Simulation summary

formula; system; theory; remark; result
thermal ALD of NiSi on Ni/Si-terminated NiSi(111) from Ni(dmap)2, then Si2Cl6, then H2; doses: 10 Pa for 2 s then 100 Pa for 10 s then 100 Pa for 10 s, with 5 s purges, dmap: 1-dimethylamino-2-propoxide; a mean-field microkinetic model on rev-vdW-DF2 (worse than guessing on published processes); "this model missed its lab check; the precursor already loosens a ligand as it lands; the model has no sink for the precursor's carbon, so any that stays limits growth; saturation is unsure, as dense layers rebuild the surface; no growth of NiSi, with solid C favoured; that may be false, as this functional puts deposition too far uphill"; net Ni growth per cycle (200 °C) 0.015 atoms/nm²
thermal ALD cycle NiCl2 / purge / (CH3)3CNH2 / purge for Ni on Ni(111); doses: 10 Pa for 2 s then 100 Pa for 10 s, with 5 s purges; a mean-field microkinetic model on rev-vdW-DF2 (worse than guessing on published processes); "this model missed its lab check; growth may be false or begin too cold, as the functionals may put it too far downhill; no growth of Ni; growth may be false, as a reactant would probably just condense"; net Ni growth per cycle (100 °C) 0.00 atoms/nm²